Simulation summary

[r²SCAN+rVV10] MoWTe4 (No. 59) (remark: doubtful): harmonic mean of the directional hole effective masses = 1.301 m₀
[DFT (PBE)] AgNaTe (No. 129): ρ = 5.453 g/cm3, ⟨dNN⟩ = 3.032 Å, lattice constant a = 4.581 Å, c lattice constant = 7.500 Å, Ag-site bond length averaged over the 4 nearest neighbours = 2.938 Å